DFT results

Bi12In3WO28 (P1); HSE; computed electronic band gap 1.00 eV
CaLa4N4 (I4/m); r²SCAN (remark: the magnetic order is undecided); maximum local magnetic moment 0.05 Bohr magnetons; saturation magnetization 0.06 T; abs((N_↑ − N_↓)/(N_↑ + N_↓)) at EF 4 %
CdAu2F8 (P4/mcc); HSE; computed smallest direct band-gap energy Eg,dir 3.95 eV
La2MnSb4 (P-4m2); r2SCAN+rVV10; formation energy from the elements -0.92 eV/atom